Calculated properties

| crystal | symmetry | system | method | remark | result |
|---|---|---|---|---|---|
| (101) face of alpha-cristobalite SiO2 carrying 4.9 hydroxyls per square nanometre as single silanols | - | adsorbed product of the step O-Hf(MeCp)2(OMe)* + O3 → O-Hf(MeCp)(OMe)(MeCpO3)* (earlier: Hf(MeCp)2Me(OMe) binds at O-H and loses Me as CH4), coverage = 0.61/nm2 | r2SCAN on r2SCAN+rVV10 geometries | the product may have lower forms | shift of the vacuum level by the adsorbate (relative to the adsorbate-free surface) -0.63 eV |
| diamond cubic Si | - | complex of N at a substitutional site and Au at a substitutional site (N_Si–Au_Si), charge -1, spin 1/2, about Cs symmetry, nucleus: Si with 4 Si at 2.36 Å, 5.87 Å from the atom with the most spin, mean of 2 alike | DD-PBE0 on HSE06 geometries | the isotropic part lacks core polarization | isotropic ²⁹Si hyperfine coupling a -10.4 MHz; axial ²⁹Si hyperfine coupling b (A∥ = a + 2b) -1.94 MHz |
| anatase polymorph of TiO2 with substitution of 1 Ti by P and 1 O by N in every 8 formula units | - | lowest-energy config. found, stress σ = 0, s.g. P1, ideal anatase axes a ≤ b | LDA | the same calculation in r2SCAN+rVV10 missed its lab check; the cell is polar, so this may be a frozen ferroelectric's response | soft-mode frequency along a 142 cm-1; soft-mode frequency along b 103 cm-1; soft-mode frequency along c 329 cm-1; soft-mode share of the ionic permittivity along a 0.17; soft-mode share of the ionic permittivity along b 0.13; soft-mode share of the ionic permittivity along c 0.12 |
| bare Ru(0001) | - | ordered monolayer of the alcohol C12H26O (R-OH → RO* + ½ H2, R = dodecyl), 4.54 molecules per nm², 2 per cell | BEEF-vdW on rev-vdW-DF2 geometries | not checked against measurements | reaction energy per molecule (from the uncoated surface and the gas, negative if favourable) -1.13 eV; work function of the uncoated surface 5.23 eV |
| gas-phase reaction Ru(EtCp)(dmpd) + H2 → Ru(EtCp)H + Hdmpd | - | dmpd: 2,4-dimethylpentadienyl | PBE0-D3(BJ) | not checked against measurements | reaction enthalpy at 298 K 274.0 kJ/mol; reaction entropy at 298 K and 1 bar 119 J/(mol K) |
| an isolated pair of neutral Kr and Au atoms | - | lowest electronic state found, the interaction energy over the bare nuclei's repulsion | scalar-relativistic r2SCAN | not checked against measurements | screening function (2.4 Å apart) 2.43e-05; screening function (2.6 Å apart) 7.89e-06; screening function (2.8 Å apart) 5.49e-07; screening function (3 Å apart) -2.78e-06 |
| regular O atom near the interface of HfO2/SiO2 on Si(001) | - | 1.3 Å into the amorphous SiO2 from interface 1, the upper (001) face of Si against SiO2, total charge +1, reaction: H in a bond of the channel → H on the interface's O | HSE | one path at one site in one model; not checked against measurements | reverse barrier 1.47 eV |
| In-Ga-Zn oxide (amorphous, 2:1:1 metal atomic ratio) | - | O atom (bonded to 2 In, 1 Ga and 1 Zn; 3.96 Å from the defect) at interstitial H (charge -1; as H on metal; nearest metals Zn at 1.7 Å, Zn at 1.8 Å, In at 2.1 Å, In at 3.1 Å and In at 3.3 Å) | r²SCAN | such values missed their lab check; a learned potential made the glass; usually not the lowest form at this charge | quadrupole coupling C_Q of ¹⁷O 3.85 MHz; field-gradient asymmetry η 0.89 |
| monoclinic HfO2 | P2_1/c | Nb on the Hf site (Nb_Hf) | HSE | - | distance from the Nb atom to its nearest neighbour, O (charge +1) 1.92 Å; displacement of the Nb atom from the lattice site (charge +1) 0.04 Å; distance from the Nb atom to its nearest neighbour, O (charge 0) 2.00 Å; displacement of the Nb atom from the lattice site (charge 0) 0.04 Å; distance from the Nb atom to its nearest neighbour, O (charge -1) 2.10 Å; displacement of the Nb atom from the lattice site (charge -1) 0.05 Å |
| 4H-polytype SiC, (0001) surface with bilayer steps, remaining dangling bonds terminated by H | - | reaction SiHCl3(g) → SiCl3* + H* (dissociative adsorption; SiCl3 goes to the C atom and H to the Si atom) at an atom of a step's edge and the lower terrace's nearest (bare C and bare Si), surface supercell of 2.62 nm² | rev-vdW-DF2//r2SCAN+rVV10 | r2SCAN+rVV10 missed its lab check on barriers | activation barrier (from the adsorbed state) 0.06 eV; transition-state energy (relative to the separated reactants) -0.34 eV; reverse barrier 2.25 eV; overall barrier (largest rise from any state to a later one) 0.06 eV |
| the gas-phase ligand exchange Pt(MeCp)(CH3)3 + AlH3 → PtH(CH3)3 + AlH2(MeCp) | - | - | PW6B95-D3(BJ)//ωB97X-D3(BJ) | not checked against measurements | transition-state enthalpy at 298 K (relative to the separated reactants, singlet path, step 1 of 2) -4.9 kJ/mol |
| Si-O scission by HF with H3PO4 (aqueous, SiO2 modeled as the cluster Si(OH)2F-OSi(OH)3) | - | 1 M pre-complexed etchant, +3 explicit H2O, associative route | ωB97M-V/C-PCM//B3LYP-D4 | this method missed its lab check; in ωB97M-V/SMD it lies below a neighboring minimum, so is no barrier from that side | Gibbs energy of the third transition state relative to the separated reactants (Si-O breaks, 25 °C) 37.8 kJ/mol |
| In-Ga-Zn oxide (amorphous, 4:2:3 metal atomic ratio) | - | O atom (bonded to 2 In, 1 Ga and 1 Zn at 1.93 to 2.26 Å), defect-free quenched configuration #2 | r²SCAN | such values missed their lab check; a learned potential made the glass | quadrupole coupling C_Q of ¹⁷O 2.76 MHz; field-gradient asymmetry η 0.78 |
| In-Ga-Zn oxide (amorphous, 1:4:1 metal atomic ratio) | - | Ga atom (bonded to 4 O at 1.83 to 1.89 Å) (the highest in coupling of 3 such), defect-free quenched configuration #2 | r²SCAN | such values missed their lab check; a learned potential made the glass | quadrupole coupling C_Q of ⁷¹Ga 25.6 MHz; field-gradient asymmetry η 0.52 |
| Ir(111), with a quarter layer of O in fcc hollows (2×2) | - | W atom (in Cl5W; bonded to 5 Cl, and to O of the surface) of reacted WCl6 (split into Cl5W (on Ir and O) and Cl (on Ir)), coverage 0.98 per nm² | r2SCAN on r2SCAN+rVV10 geometries | other products may be lower | Bader charge of W (ground state) 2.46 e; Bader charge of W (with the core hole, counting its charge) 2.02 e; adsorbate's gain of Bader electrons with the core hole (which overstates the charge transfer) 1.17 |
| wurtzite GaN with Gd on 4.17% of the cation sites | - | stress-free, one quasi-random Ga46Gd2N48 cell | HSE | not checked against measurements | electromechanical coupling kt² 2.1 % |